{"compound": "Sc3TlB", "space_group": "Pm-3m", "system": "under an applied pressure of 6 GPa", "method": "DFT (PBEsol)", "electronic density of states near the Fermi level (within about 0.2 eV) [states/eV per atom]": 1.029}
{"compound": "SbNbP2Br2", "space_group": "P-6m2", "method": "r2SCAN+rVV10", "electronic density of states near the Fermi level (within about 0.2 eV) [states/eV per atom]": 0.571}